Within r2SCAN meta-GGA, an O atom (bonded to 3 In and 1 Ga; to 2 In and 1 Ga without the defect; 2.85 Å from the defect) at an O vacancy holding two H (charge 0; as two H on metals; the missing O was bonded to 1 In, 1 Ga and 2 Zn; nearest metals Ga at 1.9 Å, Zn at 2.1 Å, Zn at 3.1 Å, In at 3.3 Å and In at 3.4 Å) in InGaZnO$_4$ (amorphous, quench rate = 270 K/ps) (remark: not checked against measurements; a learned potential made the glass; includes a lasting rearrangement of the glass; with the core hole its sign may differ) is found to have an O 1s XPS binding energy shift (initial-state approximation) referenced to the mean of all O sites in the defect-free film of -0.21 eV and an initial-state ΔBE(O 1s) vs. the same atom without the defect of -0.18 eV.